Computed values

Compound & Case & Method & Minimum Mg-Al distance [Å] & Grain boundary expansion relative to the clean boundary, measured along the boundary normal [Å] \\
\hline
Mg at the Σ11 [1-10] symmetric tilt grain boundary with (113) boundary plane in fcc Al & taking the place of aluminum atoms, 1.08 solute atoms per square nanometre & r2SCAN & 2.88 & 0.04 \\